* ordered W0.75Mo0.25SeS in P-6m2, No. 187: r2SCAN+rVV10 and r2SCAN mean energy of the longitudinal polar phonons 36 meV
* 2H-CuInO2 in P63/mmc: DFT (r2SCAN) mean energy of the longitudinal polar phonons 60 meV
* BiScF6 in R-3, No. 148: DFT (r2SCAN) mean energy of the longitudinal polar phonons 58 meV
* O3-NaRhO2: DFT (r2SCAN) mean energy of the longitudinal polar phonons 63 meV
* InSe in C2/m, No. 12: r2SCAN+rVV10 and r2SCAN mean energy of the longitudinal polar phonons 23 meV
* ordered Mg0.5Zn0.5S in I-42d, No. 122: DFT (r2SCAN) mean energy of the longitudinal polar phonons 47 meV
* RhSbTe in P2_13, No. 198: DFT (r2SCAN) mean energy of the longitudinal polar phonons 25 meV
* ordered Mg0.75Cd0.25Te in P-43m, No. 215: r2SCAN+rVV10 and r2SCAN mean energy of the longitudinal polar phonons 29 meV
* HoOCl in P4/nmm, No. 129: DFT (r2SCAN) mean energy of the longitudinal polar phonons 41 meV
* Lu3TaO7 in C222_1, No. 20: DFT (r2SCAN) mean energy of the longitudinal polar phonons 70 meV
* Ba2Mg2Sb2O in P6_3/mmc, No. 194: r2SCAN+rVV10 and r2SCAN mean energy of the longitudinal polar phonons 25 meV
* AgP2 in P2_1/c, No. 14: DFT (r2SCAN) mean energy of the longitudinal polar phonons 17 meV
* K2AgAs in Cmcm, No. 63: r2SCAN+rVV10 and r2SCAN mean energy of the longitudinal polar phonons 18 meV
* Ba3Hf2TiO9 in P-3m1, No. 164: DFT (r2SCAN) mean energy of the longitudinal polar phonons 74 meV
* BiGaO3 in Pmc2_1, No. 26: DFT (r2SCAN) mean energy of the longitudinal polar phonons 51 meV
* cubic Na3PSe4 in I-43m: DFT (r2SCAN) mean energy of the longitudinal polar phonons 19 meV